Within r2SCAN on PBEsol geometries, a random distribution of aluminum vacancies in cubic ruthenium aluminide (RuAl) (space group Pm-3m, no. 221) (6.1 per 100 lattice sites, or 12% of the Al sites) (remark: run without spin, though such a defect may be magnetic) is found to have an approx. Ru share of PDOS(E_F) of 100 % and an approx. Al share of PDOS(E_F) of 0.0 %.
Within r2SCAN on PBEsol geometries, site-exchange disorder in orthorhombic titanium disilicide (TiSi2) (space group Fddd, no. 70) (long-range order parameter 0.51, where 1 is ordered and 0 random) (remark: the lattice partly rebuilt itself on relaxing; a cell changed shape, which a film might not allow; not fully relaxed) is found to have an approx. Ti share of PDOS(E_F) of 80 % and an approx. Si share of PDOS(E_F) of 20 %.
Within r2SCAN on PBEsol geometries, randomly placed Zr vacancies in Al3Zr (space group Pm-3m) (5.8 per 100 lattice sites, or 23% of the Zr sites) is found to have an approx. Zr share of PDOS(E_F) of 64 % and an approx. Al share of PDOS(E_F) of 36 %.
Within r2SCAN on PBEsol geometries, randomly placed Cu atoms on Al sites in CuAl (space group C2/m) (12.0 per 100 lattice sites, or 24% of the Al sites) (remark: a cell changed shape, which a film might not allow) is found to have an approx. Al share of PDOS(E_F) of 17 % and an approx. Cu share of PDOS(E_F) of 83 %.
Within r2SCAN on PBEsol geometries, randomly placed B atoms on N sites in Ta2N (space group P-3m1) (12.1 per 100 lattice sites, or 36% of the N sites) is found to have an approx. Ta share of PDOS(E_F) of 97 %, an approx. N share of PDOS(E_F) of 2 % and an approx. B share of PDOS(E_F) of 1 %.
Within r2SCAN on PBEsol geometries, randomly distributed substitutional B on Si sites in tetragonal molybdenum disilicide (MoSi2) (space group I4/mmm, no. 139) (3.2 per 100 lattice sites, or 5% of the Si sites) is found to have an approx. Mo share of PDOS(E_F) of 95 %, an approx. Si share of PDOS(E_F) of 5 % and an approx. B share of PDOS(E_F) of 0.0 %.
Randomly distributed substitutional Nb on Al sites in tetragonal niobium trialuminide (Al3Nb) (space group I4/mmm, no. 139) (D022 structure, 6.2 per 100 lattice sites, or 8% of the Al sites) was studied in r2SCAN on PBEsol geometries, where its approx. Al share of PDOS(E_F) equals 10 % and its approx. Nb share of PDOS(E_F) equals 90 %.
A random distribution of aluminum vacancies in cubic Al2Ca (space group Fd-3m, no. 227) (5.9 per 100 lattice sites, or 9% of the Al sites) was studied in r2SCAN on PBEsol geometries, where its approx. Ca share of PDOS(E_F) equals 48 % and its approx. Al share of PDOS(E_F) equals 52 %.
Randomly distributed substitutional Al on Cu sites in cubic copper (Cu) (space group Fm-3m, no. 225) (2.9 per 100 lattice sites) was studied in r2SCAN on PBEsol geometries, where its approx. Cu share of PDOS(E_F) equals 99 % and its approx. Al share of PDOS(E_F) equals 1 %.
Within r2SCAN on PBEsol geometries, randomly distributed substitutional Si on Zr sites in orthorhombic zirconium monosilicide (ZrSi) (space group Cmcm, no. 63) (6.2 per 100 lattice sites, or 12% of the Zr sites) (remark: many defects may have changed form on relaxing; not fully relaxed) is found to have an approx. Zr share of PDOS(E_F) of 81 % and an approx. Si share of PDOS(E_F) of 19 %.
Within r2SCAN on PBEsol geometries, amorphous NiSi2 (a-NiSi2) (melt-quenched) (remark: a learned potential made the glass) is found to have a Ni share of the Fermi-level PDOS (approx.) of 67 % and a Si share of the Fermi-level PDOS (approx.) of 33 %.
Within r2SCAN on PBEsol geometries, site-exchange disorder in cubic purple plague (AuAl2) (space group Fm-3m, no. 225) (long-range order parameter 0.74, where 1 is ordered and 0 random) is found to have an approx. Al share of PDOS(E_F) of 39 % and an approx. Au share of PDOS(E_F) of 61 %.
Randomly placed Al atoms on Hf sites in Al3Hf (space group I4/mmm) (D022 structure, 6.2 per 100 lattice sites, or 25% of the Hf sites) was studied in r2SCAN on PBEsol geometries, where its approx. Hf share of PDOS(E_F) equals 65 % and its approx. Al share of PDOS(E_F) equals 35 %.
Within r2SCAN on PBEsol geometries, site-exchange disorder in orthorhombic zirconium disilicide (ZrSi2) (space group Cmcm, no. 63) (long-range order parameter 0.89, where 1 is ordered and 0 random) is found to have an approx. Zr share of PDOS(E_F) of 69 % and an approx. Si share of PDOS(E_F) of 31 %.
Randomly distributed H interstitials in cubic aluminum (Al) (space group Fm-3m, no. 225) (12.0 per 100 lattice sites) was studied in r2SCAN on PBEsol geometries, where its approx. Al share of PDOS(E_F) equals 98 % and its approx. H share of PDOS(E_F) equals 2 %.
amorphous Ta30Si45N25 (a-Ta30Si45N25) (melt-quenched) was studied in r2SCAN on PBEsol geometries (remark: a learned potential made the glass), where its Ta share of the Fermi-level PDOS (approx.) equals 76 %, its Si share of the Fermi-level PDOS (approx.) equals 16 % and its N share of the Fermi-level PDOS (approx.) equals 8 %.